Simulation summary

LDA gives a neutral vacancy on the lithium sublattice in Ta2LiNaS4 in P-3m1, no. 164 (72-atom simulation cell) (remark: doubtful) a net spin moment of the cell of 0.058 μB and a largest spin moment on one atom of 0.003 μB.

GGA-PBEsol predicts that a manganese substitutional on indium in InPd3 in Pm-3m, no. 221 (1/8 substitution) has a density of states within about 0.4 eV of the Fermi level of 0.779 states/eV per atom, a spin polarisation near the Fermi level of 5.38 %, a net spin moment of the cell of 3.721 μB and a largest spin moment on one atom of 3.850 μB.